First-principles data

[r2SCAN] Sc₂Ru₂In intermetallic (Immm, orthorhombic): shortest Ru–Ru distance = 2.39 angstrom, nearest-neighbour bond length d(Sc–Ru) = 2.72 angstrom, nearest-neighbour bond length d(Ru–In) = 2.73 angstrom
[r2SCAN] Ti6ZnAs2 (P-62m): V_zz at the Zn nucleus = -1.80 ×10²¹ V/m², EFG asymmetry parameter η at the Zn site = 0.00, absolute value of the nuclear quadrupole coupling constant of zinc = 5.32 MHz, highest-frequency Zn NQR line = 1.60 MHz, V_zz at the As nucleus = 3.31 ×10²¹ V/m², EFG asymmetry parameter η at the As site = 0.00
[r2SCAN+rVV10] PbCPH₆Br₃ (Pm, monoclinic): electron effective mass = 0.31 m_e
[r2SCAN] Cu3Ag (C2/m): per-atom electron population of the occupied Cu(3d) states = 9.8, E_F-referenced center of mass of the occupied Cu 3d partial DOS = -2.77 eV, per-atom electron population of the occupied Ag(4d) states = 9.8, E_F-referenced center of mass of the occupied Ag 4d partial DOS = -5.38 eV
[r2SCAN] CoNi₃Pt₄ intermetallic (I4/mmm, tetragonal): magnitude of the Co spin magnetic moment with spin-orbit coupling = 2.22 μB, magnitude of the Ni spin magnetic moment with spin-orbit coupling = 0.97 μB, magnitude of the Pt spin magnetic moment with spin-orbit coupling = 0.38 μB, total spin moment (SOC included) = 6.32 μB per formula unit
[r2SCAN] zirconium boride Zr₂B (R3m, rhombohedral): shortest B–B distance = 1.85 angstrom, nearest-neighbour bond length d(Zr–B) = 2.53 angstrom, shortest Zr–Zr distance = 3.14 angstrom
[r2SCAN] mercury beryllium sulfide HgBeS₂ (P4̄m2, tetragonal): E_hull = 101 meV/atom, cohesive energy (E_coh) = 3.17 eV atom⁻¹, volumetric mass density = 5.83 g/cm3, heat of formation with spin-orbit effects included = -0.640 eV atom⁻¹
[r2SCAN+U] MgCo2V2O8 (Pm): V_zz at the Mg nucleus = -2.52 ×10²¹ V/m², EFG asymmetry parameter η at the Mg site = 0.71, absolute value of the nuclear quadrupole coupling constant of magnesium = 12.1 MHz, highest-frequency Mg NQR line = 3.36 MHz, V_zz at the Co nucleus = 9.18 ×10²¹ V/m², EFG asymmetry parameter η at the Co site = 0.25
[r2SCAN] Rb3AlH6 (Fm-3m): calculated energy band gap = 3.3 eV
[r2SCAN+rVV10] francium sodium mercury selenide FrNaHgSe₂ (Cmme, orthorhombic): enthalpy of formation = -1.0 eV atom⁻¹
[r2SCAN] barium calcium osmium nitride Ba₂CaOsN₄ (Pmmn, orthorhombic): band gap E_g neglecting spin-orbit coupling (r2SCAN) = 0.33 eV
[r2SCAN] NiRhIr intermetallic (C2/m, monoclinic): stiffness coefficient c11 = 485 GPa, stiffness coefficient c12 = 212 GPa, stiffness coefficient c13 = 145 GPa, stiffness coefficient c22 = 414 GPa, stiffness coefficient c23 = 196 GPa, stiffness coefficient c33 = 416 GPa
[r2SCAN] cobalt nickel phosphide CoNiP (F4̄3m, cubic) (remark: With all its spins parallel, the crystal lies 20 meV per spin above this order in r2SCAN, which is far less than in the model. So its spins don't follow the model, and none of these values can be relied on): average on-site plus induced spin moment μ_s per Co = 0.78 μB
[r2SCAN] AgGa intermetallic (Pmmn, orthorhombic): nearest-neighbour bond length d(Ag–Ga) = 2.79 angstrom
[r2SCAN] MgPd7Te2 (I4/mmm): mean imaginary part of the interband dielectric function from 800 to 2500 nm = 41
[r2SCAN+rVV10 shifted to the HSE06 gap] RbLiSnSe3 (P21/m): n (λ = 589 nm, E at 18° to a) = 2.67, refractive index along the b axis at 589 nm = 2.92, principal index of refraction at λ = 589 nm with vibration direction 40° from c = 3.25